{"compound": "adlayer of C2H4 on Si-terminated IrSi(011) (axes b < a < c)", "system": "surface cell area 1.57 nm²", "method": "r2SCAN+rVV10//rev-vdW-DF2", "remark": "not checked against measurements; lies above a mixture of thinner and denser layers in rev-vdW-DF2", "average chemisorption or physisorption energy per adsorbate at 1.9 per nm², negative if bound [eV]": -1.47, "average chemisorption or physisorption energy per adsorbate at 2.5 per nm², negative if bound [eV]": -1.49, "average chemisorption or physisorption energy per adsorbate at 3.8 per nm², negative if bound [eV]": -1.51}